We ran r²SCAN on an O atom (bonded to 1 Ga and 2 Zn; to 1 In, 1 Ga and 2 Zn without the defect; 3.31 Å from the defect) at interstitial H (charge -1; as a hydroxyl; nearest metals In at 2.5 Å, In at 2.5 Å, In at 2.6 Å, Zn at 2.9 Å and Ga at 3.1 Å) in amorphous InGaZnO4 (remark: not checked against measurements; a learned potential made the glass; metals trap two of the electrons, and in HSE06 such forms are almost never as stable as charge +1; includes a lasting rearrangement of the glass; without the cell's charged background, about 0.2 eV higher per unit of positive charge; with the core hole its sign may differ) and found that its initial-state O 1s core-level shift (CLS) from the mean O binding energy in the defect-free film is -0.41 eV and its initial-state chemical shift of the O 1s XPS binding energy from the same atom's defect-free value is -0.50 eV.

When the reaction O-H* + RuCp2 → O-Ru(C5H5)* + CpH (RuCp2 = bis(cyclopentadienyl)ruthenium) at a full inhibitor layer of trimethoxy(propyl)silane (bound by Si(nPr)(OMe)3 + H* → SiC5H13O2* + CH4O; 2.8 per nm²) on amorphous SiO2 with 4.1 OH/nm² (surface cell area 1.45 nm²) is calculated with optB88-vdW//r2SCAN+rVV10 (remark: not checked against measurements; from a constrained structure, not a true saddle; one patch of a glass that a learned potential made; the slab has a lower form), the apparent activation energy relative to the separated reactants is 4.83 eV, the activation barrier from the adsorbed state is 5.53 eV and the transition-state energy difference between the inhibited and uninhibited surfaces (inhibited − uninhibited, each at its best site) is 4.58 eV.